DFT results

With HSE06, we obtain for CdNa<sub>2</sub>GeS<sub>4</sub> [Pmn2<sub>1</sub>] a magnetic moment of 0.0 μB/atom.